Simulation summary

[MACE-MPA-0 (machine-learned potential)] NbP (space group I41md), neutral Nb interstitial, 36-atom cell, P-rich: formation enthalpy = 6.5 eV
[PBE+D3(BJ)] W2SSe3 (space group P3m1), neutral S vacancy, 24-atom cell, from the pure elements: formation enthalpy = 3.8 eV
[PET-OMat-S+D3(BJ) (machine-learned potential)] S3Sb2 (space group R-3m), neutral Sb vacancy defect, biaxially strained by -0.5% in the (0001) plane, supercell of 35 atoms, antimony-rich: formation enthalpy = 1.3 eV
[BLYP] As5In6P (space group Cm), neutral In vacancy defect (site 3 of 6), pure-element reservoirs, 36-atom supercell (remark: doubtful: it includes the strain energy of another functional's geometry): formation enthalpy = 2.3 eV
[DFT (PBE)] beta-CSi, neutral C vacancy defect, 54-atom host supercell, Si-rich regime: formation enthalpy = 3.9 eV
[DFT (PBEsol)] Al2S3 (space group R-3c), neutral S-on-Al antisite, 30-atom cell, S-rich: formation enthalpy = 2.2 eV
[DFT (PBEsol)] AsIn4P2Sb (space group R3m), neutral Sb antisite on the In site (next to 1 P and 3 Sb), pure-element reservoirs, 32-atom supercell (remark: doubtful): formation enthalpy = 1.3 eV
[DFT (PBEsol)] Hf3ZrCN3 (space group Pmm2), neutral N vacancy (site 2 of 3), 32-atom cell, from the pure elements: formation enthalpy = 3.8 eV
[PBE+D3(BJ)] Se4SnTi (space group P-3m1), neutral Ti vacancy defect, pure-element reservoirs, 24-atom supercell: formation enthalpy = 5.0 eV
[DFT-LDA] SnGe2SiO8 (space group Cmm2), neutral Ge vacancy (site 1 of 2), 24-atom cell, from the pure elements (remark: doubtful: it includes the strain energy of another functional's geometry): formation enthalpy = 10.5 eV
[PBE+D3(BJ)] S3SeSnTi (space group P3m1), neutral Se vacancy defect, pure-element reservoirs, 24-atom supercell: formation enthalpy = 1.2 eV
[PBE+D3(BJ)] In4SSe2Te (space group P3m1), neutral In vacancy defect (site 3 of 4), pure-element reservoirs, 32-atom supercell: formation enthalpy = 2.6 eV
[PET-OMat-S+D3(BJ) (machine-learned potential)] GaAlP2 (space group R3m), neutral Li interstitial, 32-atom cell, from the pure elements: formation enthalpy = -0.4 eV
[DFT (PBE)] RuO2 (space group P42/mnm), neutral C interstitial, 24-atom cell, Ru-rich: formation enthalpy = 3.2 eV
[DFT (PBEsol)] Cu (space group Fm-3m), neutral N interstitial defect, pure-element reservoirs, 27-atom supercell (remark: doubtful): formation enthalpy = 1.9 eV
[r2SCAN meta-GGA] AsGa5N2P2 (space group R3m), neutral H interstitial defect, pure-element reservoirs, 40-atom supercell: formation enthalpy = 0.1 eV